First-principles data

Compound & System & Functional & Remark & Segregation energy from a substitutional site in bulk Rh (negative if bound) [eV] \\
\hline
nickel impurity at the CSL Σ9 (221)[1-10] symmetric tilt boundary in fcc rhodium & X_Rh substitutional at the GB, distance to GB plane 2.4 Å, one X atom per 0.87 nm² & r2SCAN & this method missed its lab check & -0.01 \\